Simulation summary

1. amorphous HfO$_{2}$ surface with OH at an areal density of 6.7 nm⁻², surface O atom (bonded to 2 Hf, and to Al of the adsorbate; 1.6 Å below the adsorbate-free surface's top heavy atom) beside intact adsorbed AlCl3, 0.84 nm⁻² coverage: r2SCAN+rVV10 (remark: one small patch, and a learned potential made the glass; a bond of the surface opens) shortest bond length O-Hf 2.11 Å, longest bond length O-Hf 2.20 Å, bond length O-Al (to the adsorbate) 1.75 Å